diffusion Monte Carlo on cohesion (with LDA's fixed nodes) predicts that Cd2Ge2AsP3 (space group C2) has an E_coh (DMC) of 2.98 eV atom⁻¹.

diffusion Monte Carlo on cohesion (with LDA's fixed nodes) predicts that α-GeTe (space group No. 160) has an E_coh (DMC) of 3.06 eV atom⁻¹. Experiment gives it a cohesive energy of 589 kJ/mol (heats of formation).